| Crystal | Space group | Case | Theory | Result | experiment |
|---|---|---|---|---|---|
| As2SO6 | No. 15 | - | r²SCAN | calculated minimum direct energy gap 4.262 eV | - |
| CaZr2Ni2 | No. 139 | - | r2SCAN-L | formation energy -0.2 eV atom⁻¹ | - |
| 4H-silicon carbide | - | - | r²SCAN | lattice constant a 3.077 Å; c lattice constant 10.07 Å; ρ 3.225 g/cm3; ⟨d_NN⟩ 1.884 Å; smallest first-neighbour distance of silicon 1.883 Å; maximum distance from Si to its first-shell neighbors 1.894 Å | a = 3.08 Å (4H, may contain about 1 at% Al, X-ray diffraction), density = 3.2 g/cm³ (4-layer polytype, ceramic, sintered, mixed 4H/6H, powder with 1.69 wt% O) |
| monoclinic zirconium dioxide | No. 14 | at 15 GPa | r²SCAN | maximum distance from O to its first-shell neighbors 2.221 Å; volume strain ε_V -9.173 % | - |
| MgCdInBi | No. 47 | - | LDA | electronic DOS in a window of about ±0.2 eV centered on the Fermi energy 0.402 states/eV per atom; mean Fermi speed 9.602 10⁵ m/s | - |
| WTi5C3N3 | P4mm | - | PET-MAD-S 1.6 (machine-learned potential) | wavenumber of the lowest-lying optical phonon at the Brillouin zone centre (negative if imaginary) 72.09 cm-1 | - |
| Sr6Cu2AuBi3 | No. 71 | - | PET-MAD-S 1.6 (machine-learned potential) | V/N 32 Å³ per atom | - |
| TaWGe2Si2 | Cmmm | - | WC | V/N 15 Å³ per atom | - |